Computed values

Formula & Symmetry & Case & Theory & Remark & Result \\
\hline
α-cristobalite SiO2(101) with 4.9 single silanols per nm² & - & band of the antisymmetric deformation of CH3 bonded to Mo (2 modes per cell) at the reacting site after the step O-MoCl4* + AlMe3 → O-MoMeCl3* + AlMe2Cl (earlier: MoCl5 binds at O-H and loses Cl as HCl), 1.6 nm² cell & DFT (PBEsol) & such values missed their lab check in r2SCAN+rVV10; the product may have lower forms & intensity-weighted harmonic frequency ΣI_iω_i/ΣI_i 1341 cm^-1 \\
bare TiN(100) surface & - & C atom (in CH3Al; bonded to 3 H and Al, and to Ti of the surface) of the adsorbed product of the step AlMe2* → AlMe* + Me* (earlier: AlMe3 monomer dissociates at its bond to Me), θ = 0.86 nm⁻² & PBEsol ΔSCF on r2SCAN+rVV10 geometries & its lab check passed, but had no case like this; the program warned about the relaxation's electronic state; the product may have lower forms & C 1s binding energy (referenced to the Fermi level, calibrated to one measured line) 283.99 eV \\
P at an Ni site in a-Ni$_{60}$Nb$_{40}$ & - & sample mean, one value per site & RPBE on r2SCAN geometries & the same calculation in r2SCAN missed its lab check; a learned potential made the glass; some hops differ from the host atom's; only 2 sites gave a value; sites were chosen for an easy hop of the host's atom & E$_{a}$(vacancy hop) − E$_{a}$(Ni self-hop), from barrier difference minus vacancy binding -0.21 eV \\
the reaction CH4* → CH3* + H* on Si-terminated NiSi2(111) precovered with 5.2 CH3 per nm² & - & 1.15 nm² cell & RPBE//rev-vdW-DF2 & - & E$_{TS}$ − E$_{IS}$, with the adsorbed reactant as initial state 2.14 eV; E$_{a}$ of the reverse step, with the products adsorbed apart as the reference 1.79 eV; apparent activation energy relative to the gas-phase reactant 2.18 eV; change in apparent activation energy relative to the clean surface, both measured from the gas phase 0.27 eV \\
thermal atomic layer deposition of W on W(110) using W((CH$_{3}$)$_{3}$CN)2(N(CH$_{3}$)$_{2}$)2 followed by NH$_{3}$ & - & doses: 10 Pa for 2 s then 100 Pa for 10 s, with 5 s purges & a mean-field microkinetic model on rev-vdW-DF2 (worse than guessing on published processes) & this model missed its lab check; the model has no sink for the precursor's carbon, so any that stays limits growth; no growth of W, with solid WC favoured; that may be false, as this functional puts deposition too far uphill & net areal density of W atoms added per cycle at 200 °C 0.00 atoms/nm²; net areal density of W atoms added per cycle at 300 °C 0.00 atoms/nm²; net areal density of W atoms added per cycle at 400 °C 0.00 atoms/nm² \\
amorphous Al2O3 with 7.2 F per nm² & - & Cl atom (bonded to Cl) of intact adsorbed Cl2, coverage 0.90 per nm² & HSE06 ΔSCF on r2SCAN+rVV10 geometries & not checked against measurements; one small patch, and a learned potential made the glass; the surface is metastable, as it has a lower form; less sure, as electrons probably drifted into a level that the hole pulls down & Cl 2p3/2 core-electron binding energy shift (ΔCEBE) relative to Cl bound to Cl in an isolated Cl$_{2}$ molecule -0.44 eV \\
the second transition state in the aqueous cleavage of the In-O bond of In(OH)2(H2O)-OGa(OH)2(H2O) (a cluster model of an oxide of In, Ga, Zn or Sn, such as IGZO or ITO) by oxalic acid & - & 3 further explicit waters, etchant at 1 mol/L, a path on which the metal first binds the new group; at this point: In-O forms & B3LYP-D4/C-PCM & - & interatomic distance r(In-O) for the bond to the departing group 2.181 Å; absolute value of the imaginary frequency 68 cm^-1; r(In–O, forming) 3.252 Å; attack angle relative to the bond to the leaving group 82 degrees \\
zirconium disilicide & Cmcm, orthorhombic & Sc diffusion via vacancies, substitutional on the Zr site, bound to V_Zr, lattice parameters c < a < b & RPBE on r2SCAN geometries & the same calculation in r2SCAN missed its lab check & Q at fixed vacancy concentration 4.88 eV \\